DFT results

[an independent-particle absorption spectrum (r2SCAN+rVV10, shifted to HSE06's gap)] BaZnPF [P4/nmm, #129]: photovoltaic efficiency limit for an absorber thickness of 30 nm = 1.11 %, computed absorption onset relative to the band gap = 1.41 eV, birefringence Δn at 589 nm = 0.366, refractive index at a wavelength of 589 nm = 2.80